First-principles data

Compound  Symmetry  Method  GH [GPa]  Young's modulus (Voigt–Reuss–Hill average) [GPa]  Second-order elastic constant C11 [GPa]  Second-order elastic constant C12 [GPa]  Second-order elastic constant C13 [GPa]
PbSiS4  #115  PBE+D3(BJ)  15.43  39.58  118.1  0.87  15.42